Calculated properties

| Formula | Space group | System | Method | Remark | Result | measured |
|---|---|---|---|---|---|---|
| ZrCoGe (100) | P4/nmm, No. 129 | 9.5 Å film | WC | - | computed electronic band gap 0.00 eV | - |
| MgHfTiO5 | Cmc21 | - | GGA-PBEsol | - | mean atomic volume 12.2 A^3/atom | - |
| In₂GaAl₃N₆ | Pm, No. 6 | - | PET-OMat-S (machine-learned potential) | - | Hill-averaged shear modulus G_H 91.62 GPa; isotropic Young's modulus in the Voigt–Reuss–Hill (VRH) scheme 230.6 GPa; ν_VRH 0.259; estimated Vickers hardness (empirical correlation) 13.84 GPa | - |
| ZnHg₅Te₆ | P31m, No. 157 | - | MACE-MPA-0+D3(BJ) (machine-learned potential) | - | bulk modulus 40 GPa | - |
| delafossite AgInO₂ | R-3m, No. 166 | substitutional Au on the In site (AuIn), 1 in 7 | GGA-PBEsol | - | net spin magnetization integrated over the cell 1.926 μB; largest atomic spin magnetic moment 0.759 μB | - |
| Zr₂Al₃ (110) | P4/m, No. 83 | 18.7 Å film | r2SCAN+D3(BJ) | - | workfunction 3.59 eV | - |
| La₅In₂As | I4/mcm, No. 140 | substitutional Sb on the As site (SbAs), 1 in 4 | LDA | doubtful: it includes the strain energy of another functional's geometry | ΔE_sub -0.04 eV | - |
| MgSc2Hf | P4/mmm | (110) surface, 6.8 Å film | WC | doubtful: it includes the strain energy of another functional's geometry | γ_surf 1.43 J m-2 | - |
| LaLuO₃ (11-20) | P6₃/mmc, No. 194 | 5.7 Å film | HSE | - | computed electronic band gap 3.63 eV | bulk LaLuO3 (perovskite, Pnma): optical gap 5.6 eV |
| AgCu4Al2 | I4/mmm | (100) surface, 4.5 Å film | HSE | - | workfunction 4.16 eV | - |
| Zn₈S₃Se₃Te₂ | P3m1, No. 156 | neutral Zn monovacancy (VZn) (site 4 of 8), 48-atom cell, from the pure elements | HSE | doubtful: it includes the strain energy of another functional's geometry | formation enthalpy 3.83 eV | - |
| Ni₂Cu₄Al₉ | P-3m1, No. 164 | - | OFR2 | - | density of states within about 0.4 eV of the Fermi energy 0.227 states/eV per atom | - |